Computed values

| formula | symmetry | case | observed | theory | remark | result |
|---|---|---|---|---|---|---|
| (111) vacancy-ordered double perovskite cesium hexabromostannate surface | - | 18.7-Å-thick slab | - | PBEsol | - | E_surf 0.07 J/m^2 |
| (110) TiTaSi4 surface | F222 | 8.3-Å-thick slab | - | PBE | - | vacuum work function 4.21 eV |
| Pb3SeTe2 | P-3m1 | (10-10) surface, 7.8 Å film | - | PBEsol | - | ionization potential (IP) 4.69 eV |
| HfSnZrTiS8 | P2/m | - | - | MACE-MPA-0 (machine-learned potential) | doubtful: it includes the strain energy of another functional's geometry | mixing energy relative to Hf2ZrTiS8 and Sn2ZrTiS8 in the P2/m structure -5.044 meV/atom |
| CrFeCoZn | F-43m | (110) surface, 6.1 Å film | - | PBEsol | doubtful: the result may have an error that comes from the set-up or the analysis | largest local magnetic moment (spin contribution) 2.793 Bohr magnetons |
| aluminum arsenide | - | (110) film, thickness t ≈ 8 Å | - | HSE06 | - | ionization potential (IP) 5.86 eV |
| HfO2 | Pca21 | (100) surface, 10.4 Å film | HfO2 (phase not stated): electron affinity 2.5 eV | HSEsol | doubtful: the cells may differ in a second way, such as a distortion that only some of them made, so their differences needn't come from the stated change | CBM depth below vacuum 2.68 eV |
| ordered TiSi0.5Ge0.5 | Pmmm | neutral titanium on the silicon site (TiSi), -1.2% biaxial strain in the (100) plane of the ordered structure, 32-atom supercell, referenced to the pure elements | - | PET-OMat-S (machine-learned potential) | - | E_f 0.44 eV |
| (110) chalcopyrite silver aluminum telluride surface | - | 13.2-Å-thick slab | - | PBEsol | - | CBM depth below vacuum 3.95 eV |
| cubic titanium carbide | - | - | - | AM05 | - | theoretical band gap 0.00 eV |
| TiPI | P3m1 | sheet, 2 layers | - | r²SCAN | - | theoretical min. direct gap 0.244 eV |
| ordered In0.8Al0.2As0.8Sb0.2 | I-4 | - | - | PET-OMAD-S (machine-learned potential) | - | mean atomic volume 28.1 Å³/atom |